r²SCAN+rVV10 run on acetic acid adsorbed on hydroxylated monoclinic HfO2(-111), with 2.3 terminal OH, 2.3 bridging OH and 2.3 H2O per nm², coverage 0.76 per nm², intact (remark: at best metastable, as a reacted form is lower in r2SCAN+rVV10) finished: net atoms-in-molecules (Bader) charge on the adsorbate = -0.03 e, VL shift upon adsorption = -0.40 eV